Computed values

formula & symmetry & theory & nearest-neighbour Zr–S distance [angstrom] & nearest-neighbour Zr–Ga distance [angstrom] \\
\hline
Zr5Ga3S & P63/mcm & DFT-r2SCAN & 2.57 & 2.85 \\